r²SCAN+rVV10 gives Ba2CaPo3 [P-3m1] a valence-band separation Ev1 − Ev2 of 0.00 eV. r²SCAN gives CsKSnF6 [P312] a valence-band separation Ev1 − Ev2 of 0.00 eV. r²SCAN+rVV10 predicts that C19H38O7 [P1] has a valence-band separation Ev1 − Ev2 of 0.55 eV. r²SCAN gives Rb2ZrO3 [Cmcm] a valence-band separation Ev1 − Ev2 of 0.04 eV. r²SCAN gives CdAlNpO6 [P-31c] a valence-band separation Ev1 − Ev2 of 0.10 eV. r²SCAN+rVV10 predicts that KGa3Cl8 [C2/m] has a valence-band separation Ev1 − Ev2 of 0.65 eV. r²SCAN predicts that Rb3Ac(AsO4)2 [P-3m1] has a valence-band separation Ev1 − Ev2 of 0.00 eV. r²SCAN+rVV10 predicts that BiMgSe2I [C2/m] has a valence-band separation Ev1 − Ev2 of 0.07 eV. r²SCAN gives TaIrCuAl [F-43m] a valence-band separation Ev1 − Ev2 of 0.00 eV. r²SCAN+rVV10 predicts that Cs2ZrBr4Cl2 [C2/m] has a valence-band separation Ev1 − Ev2 of 0.09 eV. r²SCAN predicts that Na2Li6PtO6 [R-3] has a valence-band separation Ev1 − Ev2 of 0.05 eV. r²SCAN+rVV10 gives C5H9N3S [P-1] a valence-band separation Ev1 − Ev2 of 0.02 eV. r²SCAN+rVV10 predicts that C17H18O3 [P-1] has a valence-band separation Ev1 − Ev2 of 0.04 eV. r²SCAN+rVV10 predicts that FrKNaBi [P-3m1] has a valence-band separation Ev1 − Ev2 of 0.00 eV. r²SCAN gives RbHPO3F [P21/c] a valence-band separation Ev1 − Ev2 of 0.00 eV. r²SCAN gives Ca2HgF6 [Immm] a valence-band separation Ev1 − Ev2 of 0.08 eV. r²SCAN+rVV10 gives S2I2O11 [Pna21] a valence-band separation Ev1 − Ev2 of 0.00 eV. r²SCAN+rVV10 gives BaPb4S5 [Immm] a valence-band separation Ev1 − Ev2 of 0.38 eV. r²SCAN gives KNH2SO3 [Pbcm] a valence-band separation Ev1 − Ev2 of 0.00 eV. r²SCAN+rVV10 predicts that CeNBr [P4/nmm] has a valence-band separation Ev1 − Ev2 of 0.00 eV. r²SCAN gives SrZr(PO4)2 [P-3m1] a valence-band separation Ev1 − Ev2 of 0.00 eV. r²SCAN+rVV10 predicts that CsYZnTe2Se [Cmcm] has a valence-band separation Ev1 − Ev2 of 0.00 eV. r²SCAN+rVV10 gives C8H16N2NiS2 [C2/c] a valence-band separation Ev1 − Ev2 of 0.00 eV. r²SCAN+rVV10 predicts that CsRbNaP [P-3m1] has a valence-band separation Ev1 − Ev2 of 0.00 eV. r²SCAN+rVV10 predicts that Tl2PbBr4 [Pbam] has a valence-band separation Ev1 − Ev2 of 0.03 eV. r²SCAN gives Na3PdGa3O8 [R-3m] a valence-band separation Ev1 − Ev2 of 0.00 eV. r²SCAN predicts that Nb3O7F [Cmmm] has a valence-band separation Ev1 − Ev2 of 0.17 eV. r²SCAN predicts that LiSrN [Pnma] has a valence-band separation Ev1 − Ev2 of 0.03 eV. r²SCAN predicts that Mg2PdF8 [C2/m] has a valence-band separation Ev1 − Ev2 of 0.07 eV. r²SCAN gives CaCu4S3 [Cmcm] a valence-band separation Ev1 − Ev2 of 0.17 eV. r²SCAN predicts that LaYCu2O2Se2 [P4mm] has a valence-band separation Ev1 − Ev2 of 0.00 eV. r²SCAN+rVV10 predicts that NdSe2 [P21/c] has a valence-band separation Ev1 − Ev2 of 0.00 eV.